First-principles data

tetragonal ScGa3Al2N6 in No. 115 was studied in PET-OMAD-S (machine-learned potential), where its formation energy equals -1.05 eV per atom.
tetragonal YZr2Rh2Pt in No. 139 was studied in rev-vdW-DF2 (remark: doubtful: it includes the strain energy of another functional's geometry), where its formation energy equals -0.91 eV per atom.
Within PBEsol, Li2SnI4 in C2/m is found to have a formation energy of -1.06 eV per atom.
tetragonal TiCuAl2 in No. 123 was studied in OFR2, where its formation energy equals -0.40 eV per atom.
Cd2SrS3 in Immm was studied in PBEsol, where its formation energy equals -1.08 eV per atom.
orthorhombic Nb2Pd2LiAg in No. 38 was studied in r²SCAN, where its formation energy equals 0.04 eV per atom.
Within LDA, orthorhombic Y2PtP in No. 38 is found to have a formation energy of -1.39 eV per atom.
LuFClI in R3m was studied in HSE06+D3(BJ), where its formation energy equals -2.85 eV per atom.